Computed values

m-phase HfO2(010) film between TiN(001) contacts, added O atom (bonded to 2 Hf at 1.93 to 1.97 Å with an angle of 111°; 4.1 Å into the monoclinic HfO2(010) from the electrode's outer plane) at interstitial O (4.1 Å into the monoclinic HfO2(010) from the electrode's outer plane) in a stack
functional: LAK ΔSCF on r2SCAN geometries
remark: atoms' shifts narrowly missed their lab check; one small model of the interface; the stack has a lower, rebuilt form; includes a wider rearrangement of the stack; atoms move off their sites; the oxide's binding energies are probably too high
Fermi-level-referenced O 1s binding energy (calibrated with one measured line): 530.09 eV

clean Co(0001), O atom (in C4O4W; bonded to C; one of 3 alike) of the adsorbed product of the step W(CO)5* → W(CO)4* + CO* (earlier: W(CO)6 dissociates at its bond to CO), adsorbed at an areal density of 1.19/nm²
functional: RPBE ΔSCF on r2SCAN+rVV10 geometries
remark: its lab check passed, but had no case like this; the product may have lower forms; a charge-transfer final state, so the main line may lie higher
O 1s BE (vs. E_F, one-point calibration to experiment): 531.91 eV

fluorinated monoclinic HfO2(001), with 7.6 bridging F per nm², O atom (bonded to C, and to Hf of the surface) of intact adsorbed acetic acid, coverage 0.95 per nm²
functional: PBEsol ΔSCF on r2SCAN+rVV10 geometries
remark: its lab check passed, but had no case like this; one of several forms of this termination; the surface is metastable, as it has a lower form
binding energy E_b of the oxygen 1s level with respect to the vacuum level of the surface without adsorbates (calibrated to one measured line): 538.41 eV
oxygen 1s core-electron binding energy shift (ΔCEBE) from the same level in the substrate: 1.89 eV

SiO2 (amorphous, dried, strained and exposed Si, free OH: 1.4/nm²), O atom (bonded to C and Si, and to Si of the surface) of intact adsorbed Si(OEt)4, adsorbed at an areal density of 0.69/nm²
functional: r2SCAN ΔSCF on r2SCAN+rVV10 geometries
remark: its lab check passed, but had no case like this; one small patch, and a learned potential made the glass; the surface is metastable, as it has a lower form; at best metastable, as a reacted form is lower
binding energy E_b of the oxygen 1s level with respect to the vacuum level of the surface without adsorbates (calibrated to one measured line): 539.84 eV
oxygen 1s core-electron binding energy shift (ΔCEBE) from the same level in the substrate: 1.68 eV
initial-state contribution to the substrate-referenced oxygen 1s binding-energy shift: 2.05 eV
final-state component of the O 1s CLS (referenced to the substrate line): -0.37 eV

AlN(10-10) with 1 ML of OH on Al and 1 ML of H on N (1 ML = one per top-layer atom of that element), surface O atom (bonded to W of the adsorbate; accepting an H bond from O; 1.6 Å above the adsorbate-free surface's top heavy atom) beside reacted WF6 (turned into F6OW (with O from the slab, on Al)), adsorbed at an areal density of 1.08/nm²
functional: PBEsol ΔSCF on r2SCAN+rVV10 geometries
remark: its lab check passed, but had no case like this; the surface is metastable, as it has a lower form; other products may be lower
binding energy E_b of the oxygen 1s level with respect to the vacuum level of the surface without adsorbates (calibrated to one measured line): 536.64 eV

clean diamond(100)-(2×1) surface with symmetric dimers, O atom (bonded to Mo) of intact adsorbed MoO2Cl2, adsorbed at an areal density of 0.99/nm²
functional: HSE06 ΔSCF on r2SCAN+rVV10 geometries
remark: its lab check passed, but had no case like this; partly dissociated, with a bond stretched by over 18%; less sure, as electrons probably drifted into a level that the hole pulls down
binding energy E_b of the oxygen 1s level with respect to the vacuum level of the surface without adsorbates (calibrated to one measured line): 536.61 eV

fluorinated wurtzite ZnO(10-10), with 11.9 F per nm², surface O atom (bonded to 3 Zn; 2.7 Å below the adsorbate-free surface's top heavy atom) beside intact adsorbed iPrOH, coverage 0.75 per nm²
functional: PBEsol ΔSCF on r2SCAN+rVV10 geometries
remark: its lab check passed, but had no case like this; the surface is metastable, as it has a lower form; a bond of the surface opens
binding energy E_b of the oxygen 1s level with respect to the vacuum level of the surface without adsorbates (calibrated to one measured line): 536.62 eV
oxygen 1s core-electron binding energy shift (ΔCEBE) from the same level in the substrate: -0.57 eV

hydroxylated bixbyite Y2O3(111), with 3.1 bridging OH per nm², O atom (in CHO2; bonded to C, and to Y of the surface) of reacted HCOOH (split into CHO2 (on Y) and H (on O)), coverage 0.52 per nm²
functional: PBEsol ΔSCF on r2SCAN+rVV10 geometries
remark: its lab check passed, but had no case like this; other products may be lower
binding energy E_b of the oxygen 1s level with respect to the vacuum level of the surface without adsorbates (calibrated to one measured line): 536.32 eV
oxygen 1s core-electron binding energy shift (ΔCEBE) from the same level in the substrate: 3.17 eV

clean (100) surface of TiN, O atom (in CO; bonded to C) of the adsorbed product of the step CoCp(CO)2 → Co(C5H5)(CO)* + CO*, adsorbed at an areal density of 0.86/nm²
functional: r2SCAN ΔSCF on r2SCAN+rVV10 geometries
remark: its lab check passed, but had no case like this; the product may have lower forms
O 1s BE (vs. E_F, one-point calibration to experiment): 533.11 eV

hydroxylated hexagonal La2O3(0001) (10.0 OH/nm²), surface O atom (bonded to 3 La, and to Al of the adsorbate; 0.3 Å below the adsorbate-free surface's top heavy atom) beside the adsorbed product of the step O-AlMeCl* + H2O → O-AlCl(OH)* + CH4 (earlier: AlMe2Cl monomer binds at O-H and loses Me as CH4), adsorbed at an areal density of 0.83/nm²
functional: r2SCAN ΔSCF on r2SCAN+rVV10 geometries
remark: its lab check passed, but had no case like this; one of several forms of this termination; the surface is metastable, as it has a lower form; the product may have lower forms; a little less sure, as it converged slowly
binding energy E_b of the oxygen 1s level with respect to the vacuum level of the surface without adsorbates (calibrated to one measured line): 532.82 eV

hydroxyl-covered (0001) face of alpha-Al2O3 bearing 15.3 bridged OH groups per square nanometre, O atom (in a molecule with no bond to the surface; bonded to C and Hf; one of 4 alike) of intact adsorbed Hf(OtBu)4, adsorbed at an areal density of 0.73/nm²
functional: HSE06 ΔSCF on r2SCAN+rVV10 geometries
remark: its lab check passed, but had no case like this
binding energy E_b of the oxygen 1s level with respect to the vacuum level of the surface without adsorbates (calibrated to one measured line): 535.62 eV
oxygen 1s core-electron binding energy shift (ΔCEBE) from the same level in the substrate: 1.47 eV

amorphous Si2N2O with 1.7 NH2, 3.4 OH and 3.4 NH per nm², O atom (bonded to N and Si of the surface) of adsorbed atomic O, coverage 0.85 per nm²
functional: HSE06 ΔSCF on r2SCAN+rVV10 geometries
remark: its lab check passed, but had no case like this; one small patch, and a learned potential made the glass; the surface is metastable, as it has a lower form; a bond of the surface opens
binding energy E_b of the oxygen 1s level with respect to the vacuum level of the surface without adsorbates (calibrated to one measured line): 537.14 eV
oxygen 1s core-electron binding energy shift (ΔCEBE) from the same level in the substrate: 0.82 eV

bare Cu(100), O atom (bonded to 4 Cu of the surface) of reacted N2O (split into N2 (on Cu) and O (on Cu)), coverage 0.99 per nm²
functional: PBEsol ΔSCF on r2SCAN+rVV10 geometries
remark: other products may be lower
O 1s BE (vs. E_F, one-point calibration to experiment): 529.59 eV

bare β-Ga2O3 (010) surface, surface O atom (bonded to 2 Ga, and to Zn of the adsorbate; 0.4 Å above the adsorbate-free surface's top heavy atom) beside reacted ZnEt2 (split into C2H5Zn (on Ga and O) and C2H5 (on Ga)), adsorbed at an areal density of 0.73/nm²
functional: r2SCAN ΔSCF on r2SCAN+rVV10 geometries
remark: its lab check passed, but had no case like this; the surface is metastable, as it has a lower form; other products may be lower
binding energy E_b of the oxygen 1s level with respect to the vacuum level of the surface without adsorbates (calibrated to one measured line): 537.29 eV
oxygen 1s core-electron binding energy shift (ΔCEBE) from the same level in the substrate: 0.95 eV
initial-state contribution to the substrate-referenced oxygen 1s binding-energy shift: 1.06 eV
final-state component of the O 1s CLS (referenced to the substrate line): -0.11 eV

bare anatase TiO2(101), surface O atom (bonded to 2 Ti, and to Zr of the adsorbate; level with the adsorbate-free surface's top heavy atom; one of 2 alike) beside intact adsorbed ZrCl4, coverage 0.86 per nm²
functional: PBEsol ΔSCF on r2SCAN+rVV10 geometries
remark: its lab check passed, but had no case like this
binding energy E_b of the oxygen 1s level with respect to the vacuum level of the surface without adsorbates (calibrated to one measured line): 535.83 eV
oxygen 1s core-electron binding energy shift (ΔCEBE) from the same level in the substrate: 0.16 eV

amorphous SiO2 between Mo(110) electrodes with 1.8 more O per nm², O atom (bonded to 1 Si at 1.66 Å and 3 Mo at 2.20 to 2.33 Å; 3.7 Å from the defect's centre; 1.7 Å into the amorphous SiO2 from the electrode's outer plane) at interstitial C (0.3 Å outside the electrode's outer plane) in a stack
functional: r2SCAN ΔSCF
remark: atoms' shifts narrowly missed their lab check; one small model of the interface; the stack has a lower, rebuilt form; the oxide's binding energies are probably too high
Fermi-level-referenced O 1s binding energy (calibrated with one measured line): 531.79 eV

bare GaAs(110), O atom (bonded to H and C, and to Ga of the surface) of intact adsorbed iPrOH, coverage 0.74 per nm²
functional: PBEsol ΔSCF on r2SCAN+rVV10 geometries
remark: its lab check passed, but had no case like this
binding energy E_b of the oxygen 1s level with respect to the vacuum level of the surface without adsorbates (calibrated to one measured line): 538.19 eV

pristine Si0.5Ge0.5(100) with buckled dimers in a p(2×2) arrangement, O atom (bonded to 2 Si of the surface) of reacted RuO4 (split into ORu (on Ge and Si), 2 × O (on Ge and Si) and O (on Si)), adsorbed at an areal density of 0.82/nm²
functional: r2SCAN ΔSCF on r2SCAN+rVV10 geometries
remark: its lab check passed, but had no case like this; one random arrangement of the alloy; other products may be lower
binding energy E_b of the oxygen 1s level with respect to the vacuum level of the surface without adsorbates (calibrated to one measured line): 536.46 eV

hydroxylated rutile SnO2(110) with surface densities of 4.7 terminal and 4.7 bridging OH per nm², O atom (in C2H3O2; bonded to C, and to Sn of the surface) of the adsorbed product of the step OH* + AcOH → OAc* + H2O, adsorbed at an areal density of 0.78/nm²
functional: HSE06 ΔSCF on r2SCAN+rVV10 geometries
remark: its lab check passed, but had no case like this; the product may have lower forms
binding energy E_b of the oxygen 1s level with respect to the vacuum level of the surface without adsorbates (calibrated to one measured line): 537.17 eV
oxygen 1s core-electron binding energy shift (ΔCEBE) from the same level in the substrate: 1.14 eV

bare RuAl(110), O atom (bonded to C; O-C 1.15 Å; one of 2 alike) of intact adsorbed dicobalt hexacarbonyl tert-butylacetylene, coverage 1.00 per nm²
functional: RPBE ΔSCF on r2SCAN+rVV10 geometries
remark: its lab check passed, but had no case like this; partly dissociated, with a bond stretched by over 18%; at best metastable, as a reacted form is lower; a charge-transfer final state, so the main line may lie higher
O 1s BE (vs. E_F, one-point calibration to experiment): 532.15 eV

bare Al(111), O atom (in CO; bonded to C; one of 2 alike) of the adsorbed product of the step W(CO)5* → W(CO)4* + CO* (earlier: W(CO)6 dissociates at its bond to CO), coverage 0.91 per nm²
functional: RPBE ΔSCF on r2SCAN+rVV10 geometries
remark: its lab check passed, but had no case like this; the product may have lower forms
O 1s BE (vs. E_F, one-point calibration to experiment): 532.48 eV

amorphous Ta2O5 with 4.7 OH per nm², surface O atom (bonded to Ta, and to Al of the adsorbate; 1.2 Å below the adsorbate-free surface's top heavy atom) beside the adsorbed product of the step O-H* + AlEt3 → O-AlEt2* + C2H6, coverage 0.79 per nm²
functional: HSE06 ΔSCF on r2SCAN+rVV10 geometries
remark: its lab check passed, but had no case like this; one small patch, and a learned potential made the glass; the surface is metastable, as it has a lower form; the product may have lower forms
binding energy E_b of the oxygen 1s level with respect to the vacuum level of the surface without adsorbates (calibrated to one measured line): 534.62 eV
oxygen 1s core-electron binding energy shift (ΔCEBE) from the same level in the substrate: -0.70 eV

bare zinc-blende ZnS(110), O atom (bonded to H and C, and to Zn of the surface; donating an H bond to S) of intact adsorbed EtOH, adsorbed at an areal density of 0.82/nm²
functional: r2SCAN ΔSCF on r2SCAN+rVV10 geometries
remark: its lab check passed, but had no case like this
binding energy E_b of the oxygen 1s level with respect to the vacuum level of the surface without adsorbates (calibrated to one measured line): 538.68 eV

clean Mo(110), O atom (bonded to C and Ru, and to Mo of the surface; one of 3 alike) of intact adsorbed Ru(acac)3, adsorbed at an areal density of 0.65/nm²
functional: RPBE ΔSCF on r2SCAN+rVV10 geometries
remark: its lab check passed, but had no case like this; partly dissociated, with a bond stretched by over 18%; at best metastable, as a reacted form is lower
O 1s BE (vs. E_F, one-point calibration to experiment): 531.58 eV